Simulation summary

r2SCAN shifted to the HSE06 gap run on YbRhF₆ [Fm3̄m, #225] finished: photon energy at which the direct absorption coefficient reaches 10 μm⁻¹ = 4.01 eV, coefficient of direct absorption for 589 nm light = 0.00 per μm, maximum theoretical PV efficiency for a 0.5-micrometer-thick absorber (direct absorption only) = 0.0 %
r2SCAN shifted to the HSE06 gap run on Hg₂Ta₂F₁₁ [C2/c, #15] finished: photon energy at which the direct absorption coefficient reaches 10 μm⁻¹ = 1.48 eV, maximum theoretical PV efficiency for a 0.5-micrometer-thick absorber (direct absorption only) = 32.2 %
r2SCAN+U shifted to the HSE06 gap run on K₂PbNi(NO₂)₆ [Fm3̄, #202] finished: photon energy at which the direct absorption coefficient reaches 10 μm⁻¹ = 4.91 eV, coefficient of direct absorption for 589 nm light = 0.00 per μm, maximum theoretical PV efficiency for a 0.5-micrometer-thick absorber (direct absorption only) = 1.9 %
r2SCAN+U shifted to the HSE06 gap run on Sr₂NiMoO₆ [Fm3̄m, #225] finished: photon energy at which the direct absorption coefficient reaches 10 μm⁻¹ = 3.83 eV, coefficient of direct absorption for 589 nm light = 0.00 per μm, maximum theoretical PV efficiency for a 0.5-micrometer-thick absorber (direct absorption only) = 0.5 %
r2SCAN shifted to the HSE06 gap run on LaIrF₆ [Fm3̄m, #225] finished: photon energy at which the direct absorption coefficient reaches 10 μm⁻¹ = 5.45 eV, coefficient of direct absorption for 589 nm light = 0.00 per μm, maximum theoretical PV efficiency for a 0.5-micrometer-thick absorber (direct absorption only) = 0.0 %
r2SCAN shifted to the HSE06 gap run on Ca₆Rh₅O₁₅ [R32, #155] finished: photon energy at which the direct absorption coefficient reaches 10 μm⁻¹ = 1.77 eV, maximum theoretical PV efficiency for a 0.5-micrometer-thick absorber (direct absorption only) = 30.6 %
r2SCAN shifted to the HSE06 gap run on NaRa4Sb3O12 [Im-3m] finished: photon energy at which the direct absorption coefficient reaches 10 μm⁻¹ = 4.72 eV, coefficient of direct absorption for 589 nm light = 0.00 per μm, maximum theoretical PV efficiency for a 0.5-micrometer-thick absorber (direct absorption only) = 0.7 %
r2SCAN shifted to the HSE06 gap run on K₂NaYF₆ [Fm3̄m, #225] finished: photon energy at which the direct absorption coefficient reaches 10 μm⁻¹ = 9.61 eV, coefficient of direct absorption for 589 nm light = 0.00 per μm, maximum theoretical PV efficiency for a 0.5-micrometer-thick absorber (direct absorption only) = 0.0 %